Computed values

A sheet of platinum ditelluride (PtTe₂) was studied in PW91, where its electron affinity (EA) equals 3.98 eV.